Computed values

r2SCAN+SOC gives V4ZnSnC2 (space group P-6m2) a DOS within ~0.2 eV of EF of 0.660 states/eV per atom.
r2SCAN+D3(BJ)-ATM predicts that tetragonal Pd5SnSe2 (space group I4/mmm) (biaxially strained by -3% in the (001) plane) has a DOS within ~0.2 eV of EF of 0.335 states/eV per atom, an elastic strain energy of 17.69 meV/atom and a mean in-plane stress σ∥ (positive = tensile) of -5.837 GPa.
r2SCAN+SOC predicts that trigonal TiRu2CN2 (space group P-3m1) has a DOS within ~0.2 eV of EF of 0.673 states/eV per atom.
AM05 gives Sr2ZnGa3Al4 (space group P-4m2) a DOS within ~0.2 eV of EF of 0.198 states/eV per atom.
SCAN gives tetragonal AuNiSn (space group P4/nmm) a DOS within ~0.2 eV of EF of 0.593 states/eV per atom.
DFT (PBEsol) predicts that cubic MgPtAgIn (space group F-43m) has a DOS within ~0.2 eV of EF of 0.291 states/eV per atom, a Fermi velocity averaged over the Fermi surface of 11.64 10⁵ m/s, a Voigt–Reuss–Hill shear modulus of 31.05 GPa, a VRH Young's modulus of 85.62 GPa, a second-order elastic constant C11 of 129.8 GPa and a second-order elastic constant C12 of 111.7 GPa.
r2SCAN+rVV10 gives hexagonal KInGe (space group P-6m2) a DOS within ~0.2 eV of EF of 0.069 states/eV per atom.
DFT (PBEsol) predicts that trigonal SrLaAg2Sb2 (space group P-3m1) (constrained to the SrLaPd2Sb2 lattice) has a DOS within ~0.2 eV of EF of 0.370 states/eV per atom.
DFT (r2SCAN) gives fluorite-type CoSi2 (space group Fm-3m) (+4.5% shear strain between [110] and [001]) a DOS within ~0.2 eV of EF of 0.330 states/eV per atom, a Fermi velocity averaged over the Fermi surface of 7.610 10⁵ m/s, an elastic strain energy of 8.244 meV/atom and a shearing stress (τ) of 4.547 GPa.
r2SCAN-L predicts that tetragonal Sc4MgAg (space group P4/mmm) has a DOS within ~0.2 eV of EF of 1.762 states/eV per atom.
HSE12 gives cubic Cu7Te (space group Fm-3m) a DOS within ~0.2 eV of EF of 0.299 states/eV per atom.
SCAN predicts that tetragonal Co2NbSi2 (space group I4/mmm) has a DOS within ~0.2 eV of EF of 0.431 states/eV per atom.